How well do first-principles methods describe V8C7 (P4332)?

C11. Calculations give 539 GPa with r²SCAN. Measurements give 527 GPa.